* tungsten(VI) oxide (P2_1/c), Cd atom occupying a W lattice site: DD-RSH-CAM nearest-neighbour Cd–O distance, charge state +4 2.03 Å, off-center displacement of Cd (charge state +4) 0.29 Å, nearest-neighbour Cd–O distance, charge state +3 2.11 Å, off-center displacement of Cd (charge state +3) 0.27 Å, nearest-neighbour Cd–O distance, charge state +2 2.12 Å, off-center displacement of Cd (charge state +2) 0.29 Å
* zircon-type hafnium silicate, Cd atom occupying a Si lattice site: HSE06 nearest-neighbour Cd–O distance, charge state -2 1.95 Å, off-center displacement of Cd (charge state -2) 0.45 Å, nearest-neighbour Cd–O distance, charge state -4 2.08 Å, off-center displacement of Cd (charge state -4) 0.84 Å
* rhombohedral lithium niobate (R3c), Cd atom occupying a Li lattice site: r2SCAN nearest-neighbour Cd–O distance, charge state +1 2.15 Å, off-center displacement of Cd (charge state +1) 0.25 Å
* quartz-type germania, Cd atom occupying a Ge lattice site: HSE06 nearest-neighbour Cd–O distance, charge state +1 2.01 Å, off-center displacement of Cd (charge state +1) 1.57 Å, nearest-neighbour Cd–O distance, charge state 0 1.99 Å, off-center displacement of Cd (charge state 0) 1.40 Å, nearest-neighbour Cd–O distance, charge state -1 2.06 Å, off-center displacement of Cd (charge state -1) 0.53 Å